Simulation summary

compound	symmetry	theory	least direct gap by G0W0 from r2SCAN [eV]	excess of the least direct gap over the band gap by G0W0 from r2SCAN [eV]
Hf2BiNaO6	Pmn21, no. 31	G₀W₀@r2SCAN	5.13	0.23